DFT results

Formula, Symmetry, Case, Functional, DOS within ~0.4 eV of EF [states/eV per atom]
LaSc3Zn4, P4/mmm, "neutral Sc vacancy (site 2 of 3), 32-atom cell", DFT (r2SCAN), 0.819
Ni5GaBi, P4/mmm, -, r2SCAN+rVV10, 0.660